Formula & System & Theory & Distance from Be to As (the 4 nearest As) [Å] & Stretching force constant between Be and As (the 4 nearest As) [eV/Å²] \\
\hline
GaAs (gallium monoarsenide) & Be$_{Ga}$, charge -1 & DFT-r2SCAN & 2.29 & 3.8 \\